DFT results

Formula & Space group & Case & Method & E$_{mix}$ [meV atom⁻¹] & Regular-solution coefficient of the mixing energy [eV per shared site] & net magnetic spin moment μ$_{spin}$ [Bohr magnetons per atom] & ρ [g/cm^3] & Departure of the cell volume from Vegard's law (positive if larger) [%] \\
\hline
Pb$_{0.867}$Cr$_{0.133}$Te & Fm$\bar{3}$m & disordered solid solution & r2SCAN+rVV10 & 38.6 & 0.668 & 0.27 & 7.94 & 0.8 \\
MnIr$_{0.75}$Pd$_{0.25}$ & P4/mmm & disordered solid solution & r²SCAN & 40.5 & 0.432 & 0.00 & 13.52 & 0.2 \\